zinc aluminum telluride (Zn3Al2Te6) in R3, gap: HSE06, wavelength: 560, height: 112
functional: MPB, on r2SCAN with the gap of HSE06
smallest distance between the centers of two waveguides for 560 nm light: 494 nm